Computed values

Crystal  Space group  Method  Remark  Result
trigonal Ga2ZnPd2Sc  P-3m1, trigonal  r²SCAN  metallic, and in good metals electrons carry most of the heat  ratio of bulk modulus to shear modulus 6.62; compressional wave velocity 4.11 km s⁻¹; vt 1.46 km s⁻¹; average sound velocity 1.65 km s⁻¹; Debye temperature TD 195 K; theoretical minimum κL 0.61 W m⁻¹ K⁻¹
hexagonal In3ZnPt2Y3  P-62m, hexagonal  r²SCAN  -  worst-axis ρ0λ 33.8 ×10⁻¹⁶ Ω m²
monoclinic W5Nb5Ta2  C2/m, monoclinic  r²SCAN  -  stiffness matrix element C46 0.3 GPa
trigonal CrSrAsO6  P312, trigonal  r²SCAN+U  -  saturation magnetic polarisation Js 0.10 T
Ta2AgAl3  P63/mmc  r²SCAN  -  ε″ (interband, 3 eV) 16; ε″ (interband, 5 eV) 11
protoamphibole Mg7Si8O22F2  -  r²SCAN  -  electron effective mass mn* (density of states) 0.48 m₀; effective density of states in the conduction band at 300 K 8.3e+18 cm^-3; splitting between the lowest and second-lowest conduction bands 0.38 eV; hole mass 5.7 m₀; hole DOS mass mdh 5.5 m₀; effective DOS Nv (T = 300 K) 3.3e+20 cm^-3
monoclinic SnAg  P2_1/m, monoclinic  r²SCAN  -  ε″ (interband, 3 eV) 10; ε″ (interband, 5 eV) 3.5
tetragonal Pt8Ru  I4/mmm, tetragonal  r²SCAN  -  magnetic moment per atom 0.62 Bohr magnetons per atom
Sc7CI12  R3  r²SCAN+rVV10  -  E above hull 0.0 meV atom⁻¹; cohesive energy per atom 4.04 eV/atom; density 4.96 g/cm3
monoclinic Pd8Fe2Mg  C2/m, monoclinic  r²SCAN  -  site-resolved magnetic moment (Fe) 3.49 Bohr magnetons
monoclinic Bi2BaF8  C2/m, monoclinic  r²SCAN  -  conduction-band effective mass 1.20 m₀
Ca2ScHfO6  P21/c  r²SCAN  -  plasma frequency 1.21 eV; Fermi velocity vF (rms) 0.95 ×10⁵ m/s; ρλ 35.3 ×10⁻¹⁶ Ω m²; lowest Drude plasma frequency 0.94 eV; maximum plasma frequency 1.51 eV; best-axis ρλ 23.3 ×10⁻¹⁶ Ω m²
Ti4Rh4Pt5  I4/m  r²SCAN  -  ε″ (interband, 3 eV) 27; ε″ (interband, 5 eV) 8.9
Na2Mg2FeH8  Pbam  r²SCAN  -  conduction-band effective mass 1.10 m₀
CoIrPt6  I4/mmm  r²SCAN  -  bulk modulus K 271 GPa
rhombohedral AuAg2Ca4  R-3m, rhombohedral  r²SCAN  -  number of electrons in occupied 4d states per Ag atom 9.9; band center ε_4d − EF of occupied Ag states -5.22 eV; number of electrons in occupied 5d states per Au atom 9.8; band center ε_5d − EF of occupied Au states -4.70 eV
tetragonal ZnPt2Pd  P4/mmm, tetragonal  r²SCAN  -  calculated VBM–CBM gap 0.00 eV
cubic K4Br3Cl  Pm-3m, cubic  r²SCAN+rVV10  -  heat of formation -2.05 eV/atom
hexagonal Zn5Eu  P6/mmm, hexagonal  r²SCAN  -  Eu 5d partial density of states at the Fermi level per eV per Eu atom 0.61; Eu 4f partial density of states at the Fermi level per eV per Eu atom 0.89; Zn 3d partial density of states at the Fermi level per eV per Zn atom 0.006
orthorhombic SnIn2Rh3Y3  Amm2, orthorhombic  r²SCAN  -  ε″ (interband, 3 eV) 13; ε″ (interband, 5 eV) 7.8
LiEuLuSe3  C2/m  r²SCAN  -  magnitude of CQ(Eu) 128 MHz; Eu NQR frequency ν_NQR (highest line) 38.3 MHz; EFG Vzz (Lu) -1.07 ×10²¹ V/m²; ηQ(Lu) 0.57; magnitude of CQ(Lu) 90.4 MHz; Lu NQR frequency ν_NQR (highest line) 18.7 MHz
RbAmO2(CO3)  P63/mmc  r²SCAN  -  number of electrons in occupied 4p states per Rb atom 5.9; band center ε_4p − E_VBM of occupied Rb states -10.78 eV; number of electrons in occupied 6d states per Am atom 1.4; band center ε_6d − E_VBM of occupied Am states -5.49 eV; number of electrons in occupied 5f states per Am atom 6.1; band center ε_5f − E_VBM of occupied Am states -2.27 eV
Sr3Ni2Ge4  C2/m  r²SCAN  -  bulk modulus K 63 GPa
cubic SnPd6Y12  Im-3, cubic  r²SCAN  metallic, and in good metals electrons carry most of the heat  ratio of bulk modulus to shear modulus 2.62; compressional wave velocity 3.97 km s⁻¹; vt 1.99 km s⁻¹; average sound velocity 2.24 km s⁻¹; Debye temperature TD 224 K; theoretical minimum κL 0.50 W m⁻¹ K⁻¹